r²SCAN+rVV10 predicts that LaY3Te4 (space group Cmmm) has a ħω_p of 5.20 eV, an rms band velocity at the Fermi level of 7.21 ×10⁵ m/s, a bulk resistivity × electron mean free path of 13.7 ×10⁻¹⁶ Ω m², a minimum plasma frequency of 5.16 eV, a largest intraband plasma frequency of 5.23 eV and a resistivity × MFP along the best axis of 13.5 ×10⁻¹⁶ Ω m².